Crystal	Space group	System	Theory	Result
BaLa2Se3	P-3m1	(10-10) surface, 7.5 Å film	GGA-PBEsol	surface energy per unit area 1.2 J/m²
Ca₅ZnO₆ (calcium zinc oxide)	C2/m	gallium substitutional on zinc (Ga_Zn), on 1 of 4 sublattice sites	GGA-PBEsol	substitution energy 0.9 eV